Computed values

r2SCAN+rVV10 gives an isolated Zn adatom on H-covered Si(111) (H bound 1:1 to the top-layer Si atoms) a distance to the nearest H atom (at the easiest hop's saddle) of 2.88 Å, a height above the clean surface's outermost atom (at the easiest hop's saddle) of 2.24 Å, a Bader charge (at the easiest hop's saddle) of 0.02 e and a magnitude of its Hirshfeld spin moment (at the easiest hop's saddle) of 0.00 μB.
rev-vdW-DF2 gives MoF₂* → MoF* + F* on Mo(111) (remark: this method missed its lab check) an activation barrier from the adsorbed reactant of 0.29 eV.
detailed balance with unit sticking on r2SCAN+rVV10//rev-vdW-DF2 gives Ru(tmm)(CO)3 adsorbed on Ru(10-11) (tmm: trimethylenemethane) (remark: the same calculation in rev-vdW-DF2 missed its lab check on binding energies) a log10 of the desorption rate constant in s⁻¹ (200 °C) of -34.3, a log10 of the desorption rate constant in s⁻¹ (300 °C) of -24.9 and a log10 of the desorption rate constant in s⁻¹ (400 °C) of -18.4.
RPBE on rescaled rev-vdW-DF2 geometries gives Ni in place of one Sc atom 0.2 Å below the Al/Sc-terminated Al3Sc(111) surface (remark: the same calculation in rev-vdW-DF2 missed its lab check on pure metals) a substitution energy (Ni taken from ferromagnetic solid Ni, Sc returned to solid Sc) of 1.32 eV and a segregation energy (from the like site 4.9 Å deep, negative if this site is favored) of -0.42 eV.
r2SCAN+rVV10 predicts that a surface O atom (bonded to Ga, Zn and In; 2.0 Å below the surface's top heavy atom) of bare amorphous InGaZnO4 (remark: one small patch, and a learned potential made the glass) has a bond length O-Ga of 1.85 Å, a bond length O-Zn of 1.87 Å and a bond length O-In of 2.17 Å.
transition-state theory on rev-vdW-DF2//r2SCAN+rVV10 predicts that MoCl5 adsorbed on amorphous Ta₂O₅ surface bearing 4.7 OH groups per nm² (1.27 nm² of surface per supercell) (remark: not checked against measurements; includes a surface proton's move; one patch of a glass that a learned potential made; the slab has a lower form) has a Arrhenius activation energy of molecular desorption (250 °C) of 2.16 eV, a log10 of the rate constant of molecular desorption in s⁻¹ (150 °C) of -7.7, a log10 of the rate constant of molecular desorption in s⁻¹ (250 °C) of -2.7, a log10 of the rate constant of molecular desorption in s⁻¹ (350 °C) of 0.6 and a log10 of the rate constant of molecular desorption in s⁻¹ (450 °C) of 3.0.
r2SCAN on HSE06 geometries predicts that Ti at an interstitial site (Tiᵢ) in 4H-silicon carbide (space group P6₃mc) (4H polytype, charge 0, spin 1, about Cs symmetry, nucleus: Ti with 6 C at 2.13 to 2.36 Å and 6 Si at 2.20 to 2.46 Å, part of the defect and with the most spin) (remark: transition-metal guests' couplings missed their lab check; the ground state is unsure; much of the isotropic part may be the PAW potential's error; the orbital term is left out, and may be large; in a test radical the isotropic part was over 25% off the all-electron value) has an isotropic ⁴⁷Ti hyperfine coupling a of 7.46 MHz.
DFT-PBEsol gives the surface step with line direction [001] on the (110) plane of nickel monoaluminide (space group Pm3̄m) (single-height step on vicinal (210) with 6.1 Å wide terraces, no reconstruction, PBEsol lowest-energy edge at midpoint chemical potentials, minimum coordination number 8 at Al, 0.5 extra Al atoms per repeat unit with respect to the bulk and terraces) (remark: such dipoles came out smaller than the few measured ones) a step dipole moment per period (positive if it lowers the work function) of 0.222 D.